Task: estimate the r2SCAN+rVV10 with HSE06 band edges result for monoclinic HfSe3 (001) deposited on tetragonal ThOSe (001).
Answer: ΔEv (HfSe3 relative to ThOSe) 0.58 eV and ΔEc (HfSe3 relative to ThOSe) 0.10 eV

Q: What does r2SCAN meta-GGA give for GaN with an amorphous Al0.5Y0.5O1.09N0.27 overlayer (remark: a learned potential made the glass)?
A: The mass density of the insulator is 4.065 g/cm³ and the electronic dielectric constant of the gate insulator is 3.612.

Task: estimate the r2SCAN+rVV10 result for cubic LaP (100) with a cubic GaSb (100) overlayer.
Answer: W_sep 1.00 J/m², shortest distance across the interface 2.38 Å and interface dipole 0.89 eV

Task: estimate the r2SCAN+rVV10 with HSE06 band edges result for Pm-3m TmIn3(100) on R-3c ScBO3(10-14) (remark: this method failed a lab check: a barrier's change between two metals on one substrate; 4f levels left out).
Answer: Ec − EF at the interface 1.36 eV and EF − Ev at the interface 4.96 eV

Task: estimate the r2SCAN+rVV10 with HSE06 band edges result for Pmmn RuB2(110) on R-3m RbHoO2(10-11) (remark: this method failed a lab check: a barrier's change between two metals on one substrate; 4f levels left out).
Answer: Ec − EF at the interface 3.59 eV and EF − Ev at the interface 1.48 eV

Q: What does r2SCAN meta-GGA give for the Ta5Si3/AlN (0001) contact?
A: The interface energy E_int is 2.85 J/m².

Q: What does r2SCAN+rVV10 give for half-Heusler HoNiSb (100) with a cubic NbN (100) overlayer?
A: The shortest distance across the interface is 1.84 Å and the interface dipole is -0.44 eV.

Task: estimate the HSE06 hybrid DFT result for tetragonal CuInSe2 (101) deposited on tetragonal CdGeAs2 (101), coincidence cell 2 (remark: this method missed its lab check).
Answer: ΔEv (CuInSe2 relative to CdGeAs2) -0.62 eV and ΔEc (CuInSe2 relative to CdGeAs2) -0.34 eV

Task: estimate the r2SCAN+rVV10 result for α-Al (110) with a hexagonal Si3N4 (10-10) overlayer, which rearranged (remark: this method missed its lab check).
Answer: film's through-thickness static dielectric constant κ 7.78

Q: What does a dielectric-dependent hybrid + spin-orbit coupling give for the interface of BaxSr1−xTiO3 (x = 0.5) with BaxCa1−xHfO3 (x = 0.5) on a (001) K0.5Ag0.5NbO3 substrate (remark: this method failed a lab check: barrier for electrons)?
A: The ΔEc (Ba0.5Ca0.5HfO3 relative to Ba0.5Sr0.5TiO3) is 1.997 eV.

Task: estimate the r2SCAN meta-GGA result for the Cd3Hf/amorphous ZrO2 interface (remark: a learned potential made the glass; this method failed a lab check: effective work function on HfO₂).
Answer: Φm,eff 3.790 eV

Task: estimate the r2SCAN+rVV10 result for CoAl (110)/β-YF3-structured YF3 (111).
Answer: interface distance d_int 1.93 Å